DFT results

Task: estimate the DFT-HSE06 result for SrCaMn8As4 (space group P2/m) (remark: doubtful: it includes the strain energy of another functional's geometry).
Answer: formation energy -0.29 eV/atom

Task: estimate the DFT (LDA) result for Ga2Zr5C3 (space group R-3m).
Answer: formation energy -0.85 eV/atom